hybrid DFT (HSE06) run on HfWN(11-20) surface (space group P3m1, #156), 4.7 Å thick film finished: work function = 3.03 eV
HISS run on YPt2Ge (space group Pnma, #62) finished: theoretical energy band gap = 0.00 eV
hybrid DFT (HSE06) run on Tl2Cu2ZrS4 (space group P-1, #2), point defect P_S (3-fold site), 1/12 substitution (remark: doubtful: a missing or small moment may come from starting with too little spin, or none) finished: theoretical widest gap in the density of states around EF = 1.026 eV, theoretical energy of the lowest unoccupied state relative to the highest occupied state = 0.000 eV
DFT-PBEsol run on TaNb3Ni8Cu4 (space group Fmm2, #42) finished: volume per atom = 12.2 Å3/atom
hybrid DFT (HSE06) run on ordered InSe0.5S0.5(100) surface (space group Pmn21, #31), 10.1 Å thick film finished: mean nearest-neighbour distance = 2.518 Å, film thickness (nucleus to nucleus) = 8.699 Å, minimum interatomic distance = 2.361 Å
hybrid DFT (HSE06) run on In2Al3P3As2 (space group Imm2, #44) finished: theoretical widest gap in the density of states around EF = 1.988 eV, theoretical energy of the lowest unoccupied state relative to the highest occupied state = 1.988 eV
vdW-DF2 run on Sr2CuInO3S (space group P4/nmm), K substituting for Sr (4-fold site), 1 in 8 (remark: doubtful) finished: net spin magnetic moment per cell = 0.224 μ_B, maximum site-projected spin moment = 0.029 μ_B
PET-OMat-S (machine-learned potential) run on LaRhGa4Ge2 (space group P4/mmm, #123) finished: E_form = -0.51 eV/atom
r2SCAN+D3(BJ) run on GaAl5As5Sb (space group P3m1, #156), neutral point defect V_As (site 2 of 5), 48-atom supercell, elemental reference states (remark: doubtful) finished: defect formation energy = 3.38 eV
DFT (r2SCAN) run on Ca5MnP4 (space group Cm, #8) (remark: not the ground state) finished: E_form = -1.21 eV/atom
optB88-vdW run on FeCl4 (space group Cmmm, #65), neutral point defect Fe_Cl (1-fold site), supercell size: 30 atoms, chemical potential limit: Cl-rich (remark: doubtful: it includes the strain energy of another functional's geometry) finished: defect formation energy = 4.08 eV
PET-OMat-S (machine-learned potential) run on MoCoNi2Si5 (space group I-4m2, #119) finished: compression modulus = 166 GPa
hybrid DFT (HSE06) run on BaSrW2O8 (space group I-4m2, #119), neutral point defect V_O (site 1 of 2), 36-atom simulation cell finished: theoretical widest gap in the density of states around EF = 3.275 eV, theoretical energy of the lowest unoccupied state relative to the highest occupied state = 3.275 eV
DFT (r2SCAN) run on PtAg2(10-11) surface (space group P-3m1, #164), 6.9 Å thick film finished: work function = 4.60 eV
DFT-PBEsol run on CaAgF4 (space group I41/a, #88) finished: compression modulus = 66 GPa
hybrid DFT (HSE06) run on NiCu5(010) surface (space group Amm2, #38), 3.8 Å thick film finished: magnetic moment = 0.11 μ_B/atom
TASK run on LuO2 (space group C2/m), (010) surface, 3.6 Å film finished: ionization potential (IP) = 4.63 eV
DFT-PBEsol run on Ag2ZnSiO4(100) surface (space group I-4, #82), 4.9 Å thick film finished: E_surf = 0.65 J m⁻²
PET-OMat-S (machine-learned potential) run on Au2Ag7(10-10) surface (space group P-62m, #189), 6.9 Å thick film finished: E_surf = 0.73 J m⁻²
HSE06+D3(BJ) run on AuAs2F12 (space group P-1, #2), point defect Se_F (site 5 of 6), 1/24 substitution finished: DOS near EF (about ±0.4 eV) = 0.118 states/eV per atom
hybrid DFT (HSE06) run on YGaAl6N8 (space group P-42m, #111), neutral point defect Cu_i, 32-atom simulation cell (remark: doubtful) finished: net spin magnetic moment per cell = 0.000 μ_B, maximum site-projected spin moment = 0.000 μ_B
hybrid DFT (HSE06) run on ZnTaNO2 (space group I4/mcm, #140) finished: unit-cell edge length a = 5.311 Å, c lattice constant = 8.045 Å, density = 8.556 g/cc, mean nearest-neighbour distance = 2.066 Å, mean interatomic distance between zinc and its 8 nearest neighbouring atoms = 2.505 Å
DFT-PBEsol run on AuCuSi (space group F-43m, #216) (remark: without LO-TO splitting) finished: top zone-centre optical mode = 292 cm^-1
DFT (r2SCAN) run on NiAgF2(11-20) surface (space group R-3m, #166), 7.3 Å thick film finished: work function = 4.00 eV
DFT-PBEsol run on Rb4AlIn3Bi4H4 (space group P3m1, #156) finished: E_form = -0.23 eV/atom
PET-OMAD-S (machine-learned potential) run on Cs3Rb2AuBi2 (space group R-3m, #166) finished: volume per atom = 43.2 Å3/atom
PBEsol+DMFT run on Hf2ZrTiO2 (space group C2/m, #12) finished: largest screened d-shell local moment in the paramagnetic phase = 0.071 μ_B, max. d-shell μ_inst = 1.534 μ_B, QP mass enhancement = 1.086
r2SCAN+D3(BJ) run on Zr2Te(100) surface (space group C2/m, #12), 15.2 Å thick film finished: E_surf = 1.10 J m⁻²
DFT (r2SCAN) run on NaAcFeH6 (space group P3m1), neutral H vacancy (site 2 of 2), 27-atom cell (remark: doubtful) finished: maximum site-projected spin moment = 0.409 μ_B
r2SCAN+SOC run on Zr4InGeN2(11-20) surface (space group P-6m2, #187), 6.5 Å thick film (remark: doubtful: it includes the strain energy of another functional's geometry) finished: E_surf = 1.65 J m⁻²
DFT-PBEsol run on Y5ScAl4(110) surface (space group P4/mmm, #123), 7.5 Å thick film finished: work function = 3.53 eV
PBEsol+DMFT run on Fe2PtAu, (110)-oriented film, ca. 8 Å thick, outermost gold exchanged for silver finished: theoretical energy band gap = 0.00 eV